First-principles data

We ran ωB97X-D3(BJ) on gaseous SeO2F⁺ (singlet, rearranged, cation of: fluorodioxoselenium) and found that its shortest Se-O distance is 1.722 Å and its Se-F distance is 1.660 Å.